Calculated properties

Calculations on trigonal CrNi15Si24 [P3m1] with r2SCAN meta-GGA yield a calculated band gap of 0.00 eV.
With HSE06 hybrid DFT, we obtain for Y16HfZr15O56 [R-3m] a calculated band gap of 4.43 eV.
With DD-r2SCANH with spin-orbit coupling, we obtain for monoclinic BaSe2S [P21] a calculated band gap of 2.34 eV.
With HSE06 hybrid DFT, we obtain for orthorhombic Tl2TiO3 [Pnma] a calculated least direct gap of 2.56 eV, a density of 6.97 g/cm³ and an energy above competing phases of -67 meV/atom.